Calculated properties

Within DFT-PBE, rhombohedral AgCrSSe (R3m) is found to have a maximum site-projected spin moment of 2.966 Bohr magnetons.

monoclinic H₄CoO₂BrCl (Cm) (spins antiparallel between neighbouring (001) planes) was studied in DFT-PBE, where its maximum site-projected spin moment equals 2.544 Bohr magnetons and its ΔE vs. the FM-initialized calculation equals 8.11 meV per Co atom.

Within PBE+U, LiMg3Gd4Cd4 (Amm2) is found to have a maximum site-projected spin moment of 7.170 Bohr magnetons.

EuRhAu2Si2 (Cmmm) was studied in PBE+U, where its maximum site-projected spin moment equals 6.730 Bohr magnetons.

orthorhombic HfVO₄ (P2₁2₁2) was studied in DFT (r2SCAN), where its maximum site-projected spin moment equals 1.078 Bohr magnetons.

orthorhombic Cr₂OTeI₂ (Pmm2) was studied in hybrid DFT (HSE06), where its maximum site-projected spin moment equals 3.461 Bohr magnetons.

Within DFT-PBEsol, orthorhombic CuAsF₄ (Cmmm) (under 8 GPa pressure) is found to have a maximum site-projected spin moment of 0.148 Bohr magnetons.

Within DFT-PBEsol, tetragonal MnFePt₆ (P4/mmm) ((100)-plane biaxial strain: +1.5%, cell clamped out of plane) is found to have a maximum site-projected spin moment of 3.791 Bohr magnetons.

Within PBE+U, rhombohedral Rb₂VTe₃O₁₂ (R3̄m) is found to have a maximum site-projected spin moment of 0.970 Bohr magnetons.

layered perovskite K₂MnF₄ (+1.5% axial strain along [110] at fixed cross-section) was studied in DFT-PBEsol, where its maximum site-projected spin moment equals 4.381 Bohr magnetons, its energy difference ΔE with respect to the unstrained lattice equals 0.426 meV/atom and its stress along the uniaxial loading direction (positive for tension) equals 0.970 GPa. As measured, unstrained K2MnF4 (K2NiF4 type, I4/mmm) has an ordered moment of 4.54 μB (single crystal, for Mn, 4.2 K, neutron scattering).

Within PBE+U, rhombohedral Li₄Cr₃ZnO₈ (R3̄m) is found to have a maximum site-projected spin moment of 2.840 Bohr magnetons.

MnZnSb2O7 (C2) (+1.6% uniaxial strain along [010], other dimensions held) was studied in DFT-PBE, where its maximum site-projected spin moment equals 4.422 Bohr magnetons, its energy difference ΔE with respect to the unstrained lattice equals 0.725 meV/atom and its stress along the uniaxial loading direction (positive for tension) equals 1.172 GPa.

cubic Co₂₁In₂B₆ (Fm3̄m) was studied in DFT-PBE, where its maximum site-projected spin moment equals 1.750 Bohr magnetons.

orthorhombic Na₂FeO₄ (Cmcm) (spin-polarized, FM) was studied in hybrid DFT (HSE06), where its maximum site-projected spin moment equals 1.525 Bohr magnetons.

Within DFT (r2SCAN), orthorhombic CsCoCrF₇ (Cmcm) is found to have a maximum site-projected spin moment of 2.820 Bohr magnetons.

Within DFT (r2SCAN), hexagonal BaSr₃Mn₄O₁₂ (P6̄m2) is found to have a maximum site-projected spin moment of 2.760 Bohr magnetons.

Within RPBE, NiCu (Fdd2) is found to have a maximum site-projected spin moment of 0.341 Bohr magnetons and an energy relative to the ordered P6̄m2 structure of 14.47 meV/atom.

monoclinic RuTaO₄ (P2₁/c) was studied in LAK, where its maximum site-projected spin moment equals 0.828 Bohr magnetons.

NaCu3F7 (C2/c) (-1.5% biaxial strain in the (010) plane) was studied in DFT-PBE (remark: doubtful), where its maximum site-projected spin moment equals 0.666 Bohr magnetons, its energy difference ΔE with respect to the unstrained lattice equals 2.753 meV/atom and its average in-plane stress (tensile positive) equals -1.966 GPa.

Within PBE+U, orthorhombic MnCoTiO₄ (Cmcm) is found to have a maximum site-projected spin moment of 4.610 Bohr magnetons.

orthorhombic ZnMn₂O₄ (Imma) (under biaxial strain of +0.5% in the (001) plane) was studied in DFT-PBE, where its maximum site-projected spin moment equals 4.076 Bohr magnetons.

Within PBE+U, Na3FeTi7O17 (Cm) is found to have a maximum site-projected spin moment of 4.300 Bohr magnetons.

hexagonal Tl₆FeO₄ (P6₃mc) was studied in DFT (r2SCAN), where its maximum site-projected spin moment equals 3.930 Bohr magnetons.

rhombohedral Bi₂FeAlO₆ (R3) (applied [0001]–[112̄0] shear of +3.38%) was studied in DFT-PBEsol, where its maximum site-projected spin moment equals 3.948 Bohr magnetons, its energy difference ΔE with respect to the unstrained lattice equals 2.058 meV/atom and its stress in shear equals 1.689 GPa.